Computed values

We ran DFT (r2SCAN) on TaMoSn (space group P4/nmm) and found that its volume is 18.7 Å³ per atom. We ran DFT (r2SCAN) on MnFeCo2 (space group P4/nmm) and found that its root-mean-square Fermi velocity is 4.33 10⁵ m/s, its plasma frequency along a is 4.52 eV, its plasma frequency along b is 4.52 eV and its plasma frequency along c is 0.49 eV. We ran r2SCAN+rVV10 on LaTa3W3MoS14 (space group P-6) (NSP calculation) and found that its volume is 21.0 Å³ per atom. We ran r2SCAN+D4 on a (103) slab of LaBiO2I2 (space group P4mm) and found that its surface energy is 0.47 J/m². We ran hybrid DFT (HSE06) on BaSrCa2F8 (space group I4/mmm) and found that its calculated least direct gap is 8.83 eV. When CaEr3Co7Si7 (space group P4/nmm) is calculated with DFT-PBEsol, the formation energy is -0.85 eV per atom. When a (110) slab of BeZn2Si3As6 (space group Pna2_1) is calculated with DFT (r2SCAN), the surface energy is 0.76 J/m². When W4BeB4 (space group C2/m) is calculated with DFT (r2SCAN), the density is 14.44 g/cm³, the energy above competing phases is 20 meV/atom, the cohesive energy is 7.06 eV/atom and the states at Fermi level is 0.36 per eV per atom. When B37N35 (space group P3m1) is calculated with hybrid DFT (HSE06), the calculated band gap is 2.36 eV. When a (10-10) slab of Sm6Os5Be7 (space group P6_3/mcm) is calculated with DFT (r2SCAN), the surface energy is 1.09 J/m². When CoNi3Pd2 (space group C2/m) is calculated with DFT (r2SCAN), the shear modulus is 70 GPa and the Young's modulus is 186 GPa. We ran DFT (r2SCAN) on Si6C6H7 (space group Cm) and found that its volume is 11.1 Å³ per atom. We ran r2SCAN+rVV10 on KNaSi2O5 (space group P-1) and found that its shear modulus is 26 GPa and its Young's modulus is 62 GPa. We ran DFT (r2SCAN) on Mg3Ti4Co4Cu3Sb7 (space group R3) and found that its bulk modulus is 112 GPa. We ran a learned potential, on a structure that the potential relaxed and DFT didn't on Hf3Zn (space group P6_3/mmc) and found that its volume by a learned potential, on a structure that it relaxed and DFT didn't is 20.04 Å³ per atom, its formation energy by a learned potential, on a structure that it relaxed and DFT didn't is -0.024 eV per atom and its energy above rivals by a learned potential, on a structure that it relaxed and DFT didn't is 117 meV per atom. We ran DFT (r2SCAN) on AgBi2O4 (space group P4/ncc) and found that its largest atomic moment is 0.39 μB, its magnetisation is 0.00 T and its lead of parallel spins over the best other order is -25 meV per magnetic atom. We ran DFT (r2SCAN) on Ag4Hg4V3O12(AsO4) (space group C2) and found that its formation energy is -1.30 eV per atom. We ran DFT (r2SCAN) on a (110) slab of SrLaGa3O7 (space group Cmm2) and found that its surface energy is 1.53 J/m². When Y4GaSe3 (space group Pm-3m) is calculated with DFT (r2SCAN), the density is 5.64 g/cm³, the energy above competing phases is 4 meV/atom, the cohesive energy is 5.12 eV/atom and the states at Fermi level is 0.27 per eV per atom. We ran DFT (r2SCAN) on Zr2GaSi2Sb (space group Cmcm) and found that its volume is 19.0 Å³ per atom. When La2O3 (space group R-3m) is calculated with DFT (r2SCAN), the elongation of the equilibrium shape is 1 and the share of the equilibrium shape on its main form of face is 64 %. We ran r2SCAN+rVV10 on RaB2O4 (space group R-3c) and found that its formation energy is -2.88 eV per atom. When Tm3AsSe2 (space group Immm) is calculated with DFT (r2SCAN) (remark: 4f moments left out), the net magnetic moment is 0.00 μB per atom. When Fe2Pt (space group Cmmm) is calculated with DFT (r2SCAN), the shear modulus is 56 GPa and the Young's modulus is 153 GPa.